Computed values

GGA-PBE predicts that the (001) surface of BaCo2Si2 in I4/mmm (another cut, no spin) has a surface energy of 1.0 J/m².

r2SCAN+rVV10 gives the (10-12) surface of Hg2CdCl6 in P-31m a surface energy of 0.2 J/m².

r²SCAN predicts that the (110) As8BeGa6Zn surface in F-43m, cubic has a surface energy of 0.8 J/m².

r2SCAN+rVV10 predicts that the (211) AsO4Rh surface in I41md, tetragonal (remark: may be polar) has a surface energy of 1.5 J/m².

r²SCAN gives the (001) Ga5Te8 surface in P-42m, tetragonal a surface energy of 0.0 J/m².

r²SCAN predicts that the (0001) As6Hf5ScSe12 surface in P31m, trigonal has a surface energy of 0.1 J/m².

r2SCAN+rVV10 gives the (0001) LiSb2Te3Th4 surface in P-3m1, trigonal (a different cut) a surface energy of 0.6 J/m².

r2SCAN+rVV10 predicts that the (0001) CsGe3IrPt surface in P3m1, trigonal (a different cut) has a surface energy of 0.6 J/m².

r2SCAN+rVV10 predicts that the (112) P2Pd2Y surface in I4/mmm, tetragonal has a surface energy of 1.2 J/m².

GGA-PBE gives the (010) surface of LuPt in Cmcm a surface energy of 1.1 J/m².

r2SCAN+rVV10 gives the (10-10) Ba3ScSe3Te2 surface in P63/mcm, hexagonal a surface energy of 0.5 J/m².

r²SCAN gives the (10-10) surface of Hf3Cu3Sn3Sb in R3c a surface energy of 1.2 J/m².

r2SCAN+rVV10 predicts that the (101) BaCaSi surface in Pnma, orthorhombic has a surface energy of 0.7 J/m².

r2SCAN+rVV10 gives the (01-12) HgSe4Y2 surface in P-3m1, trigonal (remark: perhaps lowered by a distortion) a surface energy of 0.5 J/m².

optB86b-vdW gives the (10-14) rhombohedral bismuth(III) iodide surface in R-3, rhombohedral a surface energy of 0.2 J/m².

r2SCAN+rVV10 predicts that the (110) RhSSb surface in P213, cubic has a surface energy of 1.6 J/m².

r2SCAN+rVV10 gives the (10-10) surface of TlCl3 (thallic chloride) in R-3c, rhombohedral a surface energy of 0.2 J/m².

r2SCAN+rVV10 gives the (001) surface of CsPdPtGe2 in I4mm (another cut) a surface energy of 0.5 J/m².

r²SCAN predicts that the (211) Al6As8BeZn surface in F-43m, cubic has a surface energy of 0.8 J/m².

r2SCAN+D4 predicts that the (0001) CSeTeTh2 surface in P3m1, trigonal has a surface energy of 0.1 J/m².

r²SCAN gives the (112) tetragonal pentatantalum trisilicide surface a surface energy of 2.5 J/m².

r2SCAN+rVV10 predicts that the (100) AlC3N3 surface in Fm-3m, cubic has a surface energy of 0.6 J/m².

GGA-PBE gives the (112) La3Sn surface in I4/mmm, tetragonal a surface energy of 0.7 J/m².

r²SCAN gives the (331) Pt2ZnZr surface in Fm-3m, cubic a surface energy of 1.5 J/m².

GGA-PBE predicts that the (110) surface of gamma-TiCu in P4/nmm has a surface energy of 1.8 J/m².

r2SCAN+rVV10 gives the (11-20) La3Sb5Ti surface in P63/mcm, hexagonal a surface energy of 0.9 J/m².

r²SCAN predicts that the (100) BLa3Pb surface in Pm-3m, cubic has a surface energy of 0.8 J/m².

r2SCAN+rVV10 gives the (100) B1 indium mononitride surface a surface energy of 1.2 J/m².

r2SCAN+rVV10 predicts that the (10-12) surface of Zr2PbC in P63/mmc has a surface energy of 1.9 J/m².

GGA-PBE gives the (001) CsP2Ru2 surface in I4/mmm, tetragonal (a different cut) a surface energy of 0.5 J/m².

r²SCAN predicts that the (001) IrPtSi3 surface in Pnma, orthorhombic has a surface energy of 1.7 J/m².

r2SCAN+rVV10 gives the (010) AlNaS5Zn3 surface in Pmn21, orthorhombic a surface energy of 0.4 J/m².